DFT results

1. (111) CdF₂, top Cd atom (originally bonded to 7 F) carrying 2 Cl (the surface has 2 F fewer), 1.50 nm² surface cell: r2SCAN+rVV10 q_Bader(Cd) 1.43 e, total Bader charge of the ligands -1.20 e, outward movement of the Cd atom 0.04 Å, length of the shortest bond between Cd and a surface atom 2.30 Å, number of bonds still linking the Cd atom to the surface 5